Simulation summary

[r2SCAN meta-GGA] CeO (Fm-3m): D(E) averaged from about 0.4 eV below to about 0.4 eV above EF = 1.707 states/eV per atom
[optB88-vdW] hcp Cu (P63/mmc): D(E) averaged from about 0.4 eV below to about 0.4 eV above EF = 0.335 states/eV per atom